First-principles data

Calculations on ordered IrPdGe$_{0.5}$Si$_{0.5}$ in P3m1, No. 156 with DFT (PBE) yield a volume of 15.2 Å3/atom.
Calculations on WTa$_{3}$N$_{4}$ in Imm2, No. 44 (+1% biaxial strain parallel to (010)) with DFT (PBEsol) yield a volume of 10.7 Å3/atom.
With DFT-LDA, we obtain for Ge$_{2}$InGaTe$_{5}$ in P3m1, No. 156 (pressurized to 1 GPa) a volume of 26.3 Å3/atom.
Calculations on AlAgRuTi in F$\bar{4}$3m, No. 216 with PET-OMAD-S (machine-learned potential) yield a volume of 14.7 Å3/atom.
With PET-MAD-S 1.6+D3(BJ) (machine-learned potential), we obtain for Mg3Zn2CdO6 in Pm (-1.6% uniaxial strain along [010]) a volume of 12.3 Å3/atom.
With SevenNet-l3i5 (machine-learned potential), we obtain for SnNbBa$_{2}$O$_{6}$ in P4/mmm, No. 123 (pressurized to 15 GPa) a volume of 13.4 Å3/atom.
Calculations on zinc-blende Sn$_{0.5}$Ge$_{0.5}$ with DFT (PBEsol) yield a volume of 28.5 Å3/atom.
With GFN1-xTB (tight binding), we obtain for NbW3S8 in Pmm2 (+1.2% uniaxial strain along [001]) a volume of 17.0 Å3/atom.